Calculated properties

gas-phase dissociative ionization e⁻ + SiHMeCl → SiHCl + CH3⁺ + 2 e⁻ | ωB97M-V//ωB97X-D3(BJ) (remark: not checked against measurements) | thermochemical threshold at 0 K 12.08 eV
reaction CH3NH2* → CH3NH* + H* on Si-terminated ZrSi2(021) (axes c < a < b) | harmonic transition-state theory on rev-vdW-DF2 (remark: this method missed its lab check on barriers) | log10 k_f(200 °C) in s⁻¹ 7.0 | log10 k_f(300 °C) in s⁻¹ 7.9 | log10 k_f(400 °C) in s⁻¹ 8.6 | log10 of the reverse rate constant in s⁻¹ at 300 °C, per site at unit coverages -2.4 | log10 of the reactive sticking probability at 300 °C -0.3
RhCl(CO)₂(a) + BH₂(a) → Rh(CO)₂(a) + BH₂Cl(a) on a Rh(111) surface | harmonic transition-state theory on RPBE//rev-vdW-DF2 | 200 °C forward rate constant per site at unit coverages, log10(k/s⁻¹) 5.2 | 300 °C forward rate constant per site at unit coverages, log10(k/s⁻¹) 6.5 | 400 °C forward rate constant per site at unit coverages, log10(k/s⁻¹) 7.3 | log10 of the reverse rate constant in s⁻¹ at 300 °C, per site at unit coverages 8.5
ordered Ge₀.₂₅Si₀.₇₅ (P4̄m2, #115), gallium-on-germanium substitution (GaGe), ordered alloy, chemical potentials referenced to the elemental phases | HSE (remark: not checked against measurements) | formation energy (E_F = E_g/2) 0.48 eV | most stable charge state with the Fermi level at midgap -1 e | defect formation energy of the 0 charge state for E_F at the valence band edge 0.76 eV | defect formation energy of the -1 charge state for E_F at the valence band edge 0.94 eV
aluminium nitride, arsenic-on-nitrogen substitution (AsN), charge state 0, defect concentration 1×10²⁰ cm⁻³, orientational average | HSE06 (partly with r2SCAN force constants) + T-matrix and Boltzmann transport (remark: the same calculation in r2SCAN missed its lab check) | relative reduction in κ_ph (300 K) 61 % | increase in inverse thermal conductivity at 300 K 4.6 m K/kW
the gas-phase oxidative addition MoCp(CO)(NO) + HCl → MoHCpCl(CO)(NO) | PW6B95-D3(BJ)//ωB97X-D3(BJ) (ωB97X-V for some structures) (remark: the same calculation in ωB97M-V missed its lab check on transition metals' reaction enthalpies) | reaction enthalpy ΔH_r (298 K) -157.7 kJ mol⁻¹
NiSi (Pnma), S trapped at a vacancy of Ni | r2SCAN+rVV10 on rescaled r2SCAN geometries (remark: not checked against measurements) | log₁₀(N_vac/N_host) for a trapped S fraction of 0.5 at T = 100 °C -28.8 | log₁₀(N_vac/N_host) for a trapped S fraction of 0.5 at T = 400 °C -16.1 | log₁₀(N_vac/N_host) for a trapped S fraction of 0.5 at T = 800 °C -10.2
niobium trialuminide (I4/mmm, #139), ruthenium-on-niobium substitution (RuNb), TiAl3 prototype, Pearson symbol tI8 | PBEsol + defect scattering theory (remark: not checked against measurements; only the initial slope, as a whole at.% may add far less) | direction-averaged residual resistivity per atomic percent in the dilute limit 115 μΩ cm per at.%